Calculated properties

Calculations on BaTe [Pm-3m] (-0.5% biaxial strain in the (001) plane) with DFT-PBEsol yield a computed smallest direct gap of 0.851 eV.

Calculations on NaCaLaF6 [P3] with r2SCAN+SOC yield a computed smallest direct gap of 7.408 eV.